Computed values

compound, space group, case, theory, remark, result
gas-phase reaction Co(EtCp)2 → Co(EtCp) + EtCp, -, -, ωB97M(2)//PBE0-D3(BJ), not checked against measurements; far from the other functionals; a ground state's spin is unsure, ΔHr(T = 298 K) 467.6 kJ/mol
gas-phase dissociation ZrCp2Me2 → ZrCp2Me + CH3, -, -, B2GP-PLYP-D3(BJ)//ωB97X-D3(BJ), not checked against measurements, BDE(0 K) 2.64 eV
clean W(100) surface, -, "one impact of a neutral 15 eV He atom, incident along the normal, on a line that passes 1.87 Å from W at the top and 0.60 Å from W 1.5 Å below the top, slab at 0 K, at the moment of the greatest force on the projectile", r2SCAN molecular dynamics, "one trajectory, not a mean", "force acting on the projectile 35.9 eV/Å; internuclear distance between the projectile and the closest W atom 1.21 Å; projectile depth below the topmost host atom (negative if above) 0.57 Å; E_kin,proj 3.47 eV"
"NH2/NH-terminated amorphous Si3N4 (4.3 NH2/nm², 4.3 NH/nm²)", -, "reaction N-H* + HfCp(NMe2)3 → N-Hf(C5H5)(NMe2)2* + HNMe2 (HfCp(NMe2)3 = (cyclopentadienyl)tris(dimethylamido)hafnium) at a full inhibitor layer of methanesulfonic acid (bound by MeSO3H + NH2* → CH3SO3* + NH3; 3.4 per nm²), 1.16 nm² cell", optB88-vdW//r2SCAN+rVV10, not checked against measurements; a spectator ligand has slipped on or left its metal; its edge-sharing tetrahedra may be unusually reactive; one patch of a glass that a learned potential made; the slab has a lower form, energy change of reaction from isolated reactants to adsorbed products 1.44 eV; net reaction energy with reactants and products at infinite separation 1.61 eV
clean Ru(0001) surface, -, "reaction [C4H4S]* + Ru(tmm)(CO)3 → [C4H4S]Ru(tmm)(CO)2* + CO (Ru(tmm)(CO)3 = tricarbonyl(trimethylenemethane)ruthenium) at a full inhibitor layer of thiophene (bound by thiophene → C4H4S*; 2.5 per nm²), less one molecule per cell,, 1.57 nm² cell", optB88-vdW//r2SCAN+rVV10, not checked against measurements; the top may be a constrained point on the way into the layer, ΔETS (vs. separated reactants) -0.40 eV
anatase TiO2 co-doped with 1 Y on Ti and 1 F on O sites per 8 formula units, -, "lowest arrangement found, stress-free, space group Cm", r2SCAN+rVV10, not checked against measurements; functionals give different space groups, average length of the bonds to titanium 1.937 Å; shortest Ti–X bond (X = any bonded atom) 1.857 Å; ECoN(Ti) 5.8; maximum displacement d_max of Ti from its ideal site 0.28 Å; average length of the bonds to yttrium 2.220 Å; shortest Y–X bond (X = any bonded atom) 2.127 Å
rhombohedral BaTiO3, -, C(i) center, G0W0@r2SCAN + r2SCAN relaxation energies, a lower state may be missing; the host's gap is unsure; not converged with the cell's size; not checked against measurements, (2-/-) charge transition level above the VBM 3.55 eV
the reaction Ti(HN(CH3)2)(N(CH3)2)2(NH2)(Cp)* → Ti(N(CH3)2)2(NH2)(Cp)* + HN(CH3)2* on N/Ti-terminated TiN(100), -, -, harmonic transition-state theory on rev-vdW-DF2, this method missed its lab check on barriers, "log10 of the forward rate constant in s⁻¹ at 200 °C 12.9; log10 of the forward rate constant in s⁻¹ at 300 °C 12.9; log10 of the forward rate constant in s⁻¹ at 400 °C 12.9; log10 kb (s⁻¹ per site, unit coverages) at 300 °C -3.7"
InGaZnO4 quenched into the amorphous state at 270 K ps⁻¹, -, "Zn atom (bonded to 4 O at 1.91 to 1.99 Å), defect-free, quenched sample 2", r2SCAN with semicore states, such values missed their lab check; a learned potential made the glass, C_Q (e²qQ/h) of ⁶⁷Zn 24.6 MHz
reaction Mo((CH3)3CN)2(N(CH3)2)2* → Mo((CH3)3CN)(N(CH3)2)2* + (CH3)3CN* on Mo(110) precovered with 1.7 N(CH3)2 per nm², -, 1.75 nm² cell, RPBE//rev-vdW-DF2, -, "transition-state energy referenced to the vapor-phase reactant 0.97 eV; transition-state destabilization relative to the clean surface, both energies referenced to the gas (positive = less stable) 1.19 eV"
non-crystalline Zn2SiO4, -, "reaction Si-O + H2O → Si-OH + H-O of one molecule with one Si-O bond, at one 1.62 Å bond picked for a low transition state, with the attacked Si bonded to 4 O, and the leaving O to 1 Si and 2 Zn at angles of 95° and 142° to the bond", r2SCAN+rVV10, a learned potential made the glass, "computed band gap at Γ of the host cell before the molecule is added 2.72 eV; computed Γ-point electronic gap of the cell in the initial state (molecule in place, not yet reacted) 2.81 eV"
SiCl2N(CH3)2* → SiClN(CH3)2* + Cl* on the Si-terminated NbSi2(10-12) surface, -, -, rev-vdW-DF2, this method missed its lab check, reaction barrier measured from the adsorbed reactant 0.50 eV
rutile GeO2, -, "Ga(Ge) center, charge -1", r²SCAN, such values missed their lab check, "initial-state O 1s BE shift vs. the perfect crystal (avg. of 4 atoms, 1.9 Å from defect center) -0.85 eV; initial-state O 1s BE shift vs. the perfect crystal (avg. of 2 atoms, 2.0 Å from defect center) -0.72 eV; initial-state Ge 2p BE shift vs. the perfect crystal (avg. of 2 atoms, 2.9 Å from defect center) -0.47 eV; initial-state O 1s BE shift vs. the perfect crystal (avg. of 4 atoms, 3.3 Å from defect center) -0.28 eV; initial-state Ge 2p BE shift vs. the perfect crystal (avg. of 3 atoms, 3.4 Å from defect center) -0.34 eV"
polar orthorhombic (Pca21) HfO2 with Si on 9.38% of the cation sites, -, "stress-free, one quasi-random Hf29Si3O64 cell", r2SCAN+rVV10, the polar phase is strongly distorted, ECN of Si 5.4; average bond distance of Si to its bonded neighbors 1.794 Å; ECN of Hf 6.2; average bond distance of Hf to its bonded neighbors 2.107 Å; ECN of O 2.9; average bond distance of O to its bonded neighbors 2.054 Å
"Si dangling bond with mixed back-bonding (two O, one Si) near SiO2-covered Si(001), model 2", -, "0.9 Å into the amorphous SiO2 from interface 1, total charge 0, reaction: Si• + HF → Si-F + H", r2SCAN+rVV10, "one path at one site in one model; a route with other bond changes is lower; the released atom ends up bonded, not free; an end point may not be fully relaxed; more than one step, with one saddle converged; not checked against measurements", ETS relative to neutral DB + HF(g) 0.48 eV
[In(C2H3O2)(H2O)5]2+ = [In(C2H3O2)(OH)(H2O)4]+ + H+ (aqueous), -, "ligand, in any protonation state: acetate", ωB97M-V/SMD//B3LYP-D4 with 12 explicit outer waters, this method missed its lab check; the method's mean absolute error on like measurements is 1.6 log units, ionisation constant pKa at 25 °C 3.4; standard Gibbs free energy of reaction at 25 °C 19.4 kJ/mol
"amorphous mixed oxide of indium, gallium and zinc in the atomic proportions 1:1:2", -, "O atom (neighbours Zn at 1.90 Å (which has 4 O), Zn at 2.17 Å (5 O), In at 2.20 Å (4 O), In at 2.34 Å (6 O); 2.48 Å from the defect) at interstitial H (charge -1; as H on metal; nearest metals Zn at 1.8 Å, In at 1.9 Å, Zn at 2.9 Å, Ga at 3.0 Å and Zn at 3.2 Å)", LAK ΔSCF on r2SCAN geometries, "not checked against measurements; a learned potential made the glass; usually not the lowest form at this charge; without the cell's charged background, about 0.2 eV higher per unit of positive charge", O 1s XPS binding energy shift vs. the mean over O atoms in the defect-free film -0.78 eV
wurtzite GaN, P63mc, "Zn on Ga's site, charge 0, spin 1/2, about Cs symmetry, nucleus: Zn with 4 N at 1.98 to 2.15 Å, part of the defect, 2.15 Å from the atom with the most spin", r2SCAN on HSE06 geometries, the isotropic part lacks core polarization, isotropic hyperfine coupling constant of ⁶⁷Zn -28.3 MHz; ⁶⁷Zn dipolar hyperfine coupling T (A∥ = a_iso + 2T) 5.48 MHz
"amorphous mixed oxide of indium, gallium and zinc in the atomic proportions 1:4:1", -, "Zn atom (bonded to 4 O; to 5 O without the defect; 3.82 Å from the defect) at an O vacancy holding one H (charge -1; as H on metal; the missing O was bonded to 3 Ga; nearest metals Ga at 1.8 Å, Ga at 2.2 Å, Ga at 2.4 Å, Ga at 2.8 Å and Zn at 3.2 Å)", HSE06 on r2SCAN geometries, "such values missed their lab check; a learned potential made the glass; it may ionize in a larger cell; metals trap two of the electrons, and in HSE06 such forms are almost never as stable as charge +1", C_Q (e²qQ/h) of ⁶⁷Zn -9.6 MHz
"hydrogen-passivated (2×1) reconstruction of the silicon (001) surface, outside the reaction site", -, "reaction Br* + H* → HBr(g) (recombinative desorption) at neighbouring atoms of two dimers in one row (Si-Br and Si-H), 2.36 nm² cell", transition-state theory on r2SCAN+rVV10, this method missed its lab check on barriers; the products lie above the transition state, log10 of the rate constant in s⁻¹ at 400 °C -7.2; log10 of the rate constant in s⁻¹ at 600 °C -2.3; log10 of the rate constant in s⁻¹ at 800 °C 0.7; log10 of the rate constant in s⁻¹ at 1000 °C 2.8
ZrO2 on SiO2/Si(001), -, mean line of the regular Si atoms inside the amorphous SiO2 on the channel's upper face in a stack, r2SCAN ΔSCF on HSE06 geometries, one small model of the interface; the frozen core made Si's shifts 12% too large in test molecules; includes this model's interface dipole, Si 2p binding energy shift relative to the average inside the Si layer 3.80 eV
α-cristobalite SiO2(101) with 4.9 single silanols per nm², -, "O atom (in C3H9O3Si; bonded to O and C; accepting an H bond from O) of the adsorbed product of the step O-SiMe3* + O3 → O-SiMe2(OOOMe)* (earlier: SiMe3(NMe2) binds at O-H and loses NMe2 as HNMe2), coverage 0.61 per nm²", PBEsol ΔSCF on r2SCAN+rVV10 geometries, "not checked against measurements; the product may have lower forms; less sure, as electrons probably drifted into a level that the hole pulls down", O 1s binding energy shift relative to O bonded to O in gas-phase O3 -1.57 eV
the aqueous cleavage of the Si-N bond of Si(NH2)2F-NHSiH3 (a cluster model of silicon nitride) by HF, -, "6 further explicit waters, etchant at 1 mol/L, associative path", r2SCAN-D4/SMD//B3LYP-D4, "this method missed its lab check; in ωB97M-V/SMD it lies below a neighboring minimum, so is no barrier from that side", "Gibbs free energy of TS3 (H transfer) relative to the separated reactants at 25 °C -19.2 kJ/mol; ΔG(TS4) vs. separated reactants (2 H transfers, 25 °C) -43.6 kJ/mol"
the gas-phase reaction cyclo[CH2CH2CH2CH2CH2] → cyclo[CH2CH2CH2CHCH] + H2, -, -, CCSD(T)//PBE0-D3(BJ), the same calculation in ωB97M-V missed its lab check on main-group barriers, enthalpy of activation at 298 K for a single step 481.0 kJ/mol
"amorphous mixed oxide of indium, gallium and zinc in the atomic proportions 4:1:1", -, "defect-free, quenched sample 3", LAK ΔSCF on r2SCAN geometries, such values missed their lab check; a learned potential made the glass, "change in the site-averaged binding-energy spacing ΔEB(O 1s − In 3d) on going from crystalline In2O3 to the sample -0.07 eV; shift in mean XPS binding energy difference (O 1s − Ga 2p), referenced to crystalline β-phase Ga2O3 -0.42 eV; change in the site-averaged binding-energy spacing ΔEB(O 1s − Zn 2p) on going from crystalline ZnO to the sample -0.70 eV"
"free-standing HfO2 slab (parent phase: tetragonal P42/nmc, orientation: (001), cation layers: 6)", -, "indexed on a 3.6 × 3.6 × 5.2 Å cell, with 2 × (O added as a peroxide) on each face per 25 Å² cell", one-shot HSE06 on r2SCAN+rVV10 orbitals and geometries, not checked against measurements, "bulk energy difference ΔE, parent phase minus monoclinic (P21/c) phase 155.5 meV per cation"
gas-phase abstraction from WCl5 by SiH3 to form WCl4 and SiH3Cl, -, -, collision theory for hard spheres 5 Å across, "not checked against measurements; no saddle was found, and the real rate may be far lower", log10 of the upper-bound bimolecular rate constant in cm³/(molecule·s) at 100 °C (high-pressure limit) -9.4; log10 of the upper-bound bimolecular rate constant in cm³/(molecule·s) at 200 °C (high-pressure limit) -9.3; log10 of the upper-bound bimolecular rate constant in cm³/(molecule·s) at 300 °C (high-pressure limit) -9.3; log10 of the upper-bound bimolecular rate constant in cm³/(molecule·s) at 400 °C (high-pressure limit) -9.3
"amorphous Si2N2O with 1.7 NH2, 3.4 OH and 3.4 NH per nm²", -, surface Si atom (bonded to O and 3 N; 2.1 Å below the surface's top heavy atom), r2SCAN ΔSCF on r2SCAN+rVV10 geometries, "its lab check passed, but had no case like this; one small patch, and a learned potential made the glass; the surface is metastable, as it has a lower form", "Si 2p3/2 core ionization energy (vacuum-level reference, calibrated using one measured peak) 107.15 eV; EB(Si 2p3/2) − EB(substrate Si 2p3/2) 0.49 eV; Si 2p3/2 XPS shift due to initial-state effects, measured from the substrate's own peak 0.37 eV; relaxation contribution to the Si 2p3/2 chemical shift with respect to the substrate peak 0.12 eV"
"amorphous mixed oxide of indium, gallium and zinc in the atomic proportions 5:1:3", -, "O atom (bonded to 2 In and 2 Zn; 3.24 Å from the defect) at an O vacancy holding one H (charge +1; as H on metal; the missing O was bonded to 3 In and 1 Ga; nearest metals Ga at 1.8 Å, In at 2.2 Å, In at 2.3 Å, In at 2.3 Å and In at 3.4 Å)", r²SCAN, such values missed their lab check; a learned potential made the glass, C_Q(¹⁷O) -2.99 MHz; electric-field-gradient (EFG) asymmetry η 0.26
clean Cu(111) surface, -, "bis(cyclopentadienyl)dimethylhafnium adsorbed, 0.88 nm² cell, gas at 10 Pa", transition-state theory on optB88-vdW//r2SCAN+rVV10, not checked against measurements, "common logarithm of the fraction of sites occupied by the intact molecule at equilibrium at 250 °C, disregarding reactions -5.6"
As-site-doped GaAs (F-43m) with 8.1×10²⁰ Te atoms per cm³ (3.7% of that sublattice), -, "periodic array of neutral dopants, at the undoped r2SCAN lattice, no spin-orbit coupling", LAK on r2SCAN geometries, the same calculation in HSE06 missed its lab check, "computed ΔEg (undoped host, same electron density, jellium background) -0.008 eV"
boron at the coincidence-lattice interface between the (111) face of Ir and the (0001) face of Ti, -, "one solute atom per 1.02 nm², matched at 16:13 surface cells, rotated by 13.9°, Ti strained by 2.7% and 2.7%", PBEsol, "the same calculation in r2SCAN missed its lab check; an idealized interface, with no sites tried inside the Ti; the interface's composition is only metastable; the conductor would break within itself first", "Rice-Wang change in cleavage work per impurity atom (negative when embrittling), impurity left on the Ti side of the cleaved interface 0.26 eV"